DFT results

[r²SCAN ΔSCF on r²SCAN+rVV10 geometries] amorphous HfO2 with 6.7 OH groups/nm², surface O atom (bonded to H and Hf, and to Si of the adsorbate; accepting an H bond from O; level with the adsorbate-free surface's top heavy atom) beside intact adsorbed SiF2, surface coverage 0.84 nm⁻² (remark: its lab check passed, but had no case like this; one small patch, and a learned potential made the glass): O 1s BE (vs. E_vac of the adsorbate-free surface, one-point calibration to experiment) = 537.39 eV, O 1s binding energy shift relative to the substrate peak = 3.04 eV, O 1s initial-state shift vs. the substrate line = 1.62 eV, relaxation contribution to the O 1s chemical shift with respect to the substrate peak = 1.42 eV